1. Ba2MgAg in R3m: r²SCAN+rVV10 calculated 1L band gap 0.00 eV
2. strontium hydride iodide (SrHI) in P4/nmm, tetragonal: HSE06 calculated 1L band gap 4.97 eV
3. Ga$_2$Se$_5$ in C2/m, monoclinic: HSE06 calculated 1L band gap 2.29 eV
4. AuSnF$_6$ in P$\bar{1}$, triclinic: HSE06 calculated 1L band gap 3.08 eV
5. RhSeF in P3m1, trigonal: r²SCAN+rVV10 calculated 1L band gap 1.74 eV, calculated lowest single-layer direct bandgap 2.04 eV
6. C7H6AgNO2 in Pna21: HSE06 calculated 1L band gap 3.76 eV
7. Hg2BrF in Cm: HSE06 calculated 1L band gap 3.46 eV
8. Li2ZrCl6 in R-3: HSE06 calculated 1L band gap 5.08 eV
9. AlSiTe in R$\bar{3}$m, rhombohedral: HSE06 calculated 1L band gap 2.14 eV
10. Cu(C$_4$H$_4$N$_2$)(SCN) in P2$_1$, monoclinic: HSE06 calculated 1L band gap 1.89 eV
11. HfSn$_2$F$_8$ in C2/m, monoclinic: HSE06 calculated 1L band gap 5.88 eV
12. PdGeO$_4$ in C2/m, monoclinic: HSE06 calculated 1L band gap 3.15 eV
13. BaCoP in P4/nmm, tetragonal: r²SCAN+rVV10 calculated 1L band gap 0.00 eV
14. Sr$_2$CdI$_6$ in P$\bar{3}$1m, trigonal: HSE06 calculated 1L band gap 4.07 eV
15. thorium nitride iodide (ThNI) in P4/nmm, tetragonal: HSE06 calculated 1L band gap 3.84 eV
16. Pt$_2$GaTe$_3$ in P$\bar{3}$m1, trigonal: HSE06 calculated 1L band gap 0.87 eV
17. AgMgBr$_4$ in P$\bar{1}$, triclinic: HSE06 calculated 1L band gap 1.16 eV
18. BeSb$_2$F$_{12}$ in P1, triclinic: HSE06 calculated 1L band gap 7.22 eV
19. Cd(OH)2 in P-3m1: HSE06 calculated 1L band gap 3.85 eV
20. Mg$_3$(PO$_4$)$_2$·8H$_2$O in C2/c, monoclinic: HSE06 calculated 1L band gap 6.41 eV
21. TaBS in R-3m: r²SCAN+rVV10 calculated 1L band gap 0.00 eV
22. KHICl in Pm: HSE06 calculated 1L band gap 5.35 eV
23. boron monoselenide (BSe) in R$\bar{3}$m, rhombohedral: r²SCAN+rVV10 calculated 1L band gap 3.24 eV, calculated lowest single-layer direct bandgap 3.65 eV
24. CaSn$_2$O$_3$ in Pnma, orthorhombic: HSE06 calculated 1L band gap 2.90 eV